Computed values

PBEsol ΔSCF on r2SCAN+rVV10 geometries run on a-SiO₂ with OH coverage of 4.1 nm⁻², surface O atom (bonded to 2 Si, and to Hf of the adsorbate; 2.3 Å below the adsorbate-free surface's top heavy atom) beside intact adsorbed Hf(OMe)4, surface coverage 0.69 nm⁻² (remark: its lab check passed, but had no case like this; one small patch, and a learned potential made the glass; the surface is metastable, as it has a lower form) finished: binding energy Eb of the oxygen 1s level with respect to the vacuum level of the surface without adsorbates (calibrated to one measured line) = 538.26 eV, O 1s core-level shift with respect to the substrate line = 0.10 eV